Simulation summary

Q: What does r2SCAN give for CaCoCuGe₂ in No. 119?
A: The ρλ along the worst axis is 22.1 ×10⁻¹⁶ Ω m².

Q: What does r2SCAN give for Rb₂Ag(CO₃)₂ in No. 12?
A: The average Bader charge of Rb is 0.89 e, the average Bader charge of Ag is 0.98 e, the average Bader charge of C is 2.33 e and the average Bader charge of O is -1.24 e.

Q: What does r2SCAN give for Sr₂Pd₄AuSn₃ in No. 115?
A: The small-sphere absorption in water over the 400–700 nm range is 34 μm²/μm³ and the small-sphere absorption in water over the 700–1350 nm range is 5.0 μm²/μm³.

Q: What does r2SCAN give for CaNi2Pt in R-3m?
A: The ρλ along the worst axis is 19.3 ×10⁻¹⁶ Ω m² and the spin polarization of the current is 15 %.